First-principles data

Q: What does r2SCAN+rVV10 give for In2 Pb1 Te4 (P-3m1, no. 164)?
A: The calculated least direct gap is 0.80 eV.

Q: What does HSE06 hybrid DFT give for Bi1 I1 Te1 (Pnma, no. 62)?
A: The calculated least direct gap is 1.70 eV.
As measured, Bi1 I1 Te1 (P-3m1) has a band gap of 0.38 eV.

Q: What does DFT (PBEsol) give for LaH(CN2) (P21/m, no. 11)?
A: The calculated least direct gap is 3.02 eV.

Q: What does r2SCAN meta-GGA give for Cd1 Pt3 S4 (Pmmm, no. 47)?
A: The calculated least direct gap is 0.44 eV.